DFT results

## adsorbate-free cubic-phase TaN(100) with structural distortion, C atom (bonded to 3 H and N; one of 8 alike) of intact adsorbed Hf(NMe2)4, at a coverage of 0.65/nm²
PBEsol ΔSCF on r²SCAN+rVV10 geometries results
remark: its lab check passed, but had no case like this; the thin slab distorts; the surface is metastable, as it has a lower form; the slab is probably too thin, so it may be 0.4 eV off; the hole is probably overscreened in this small cell; a charge-transfer final state, so the main line may lie higher
C 1s core-level binding energy (CLBE, Fermi-level reference, aligned to one measured peak): 286.98 eV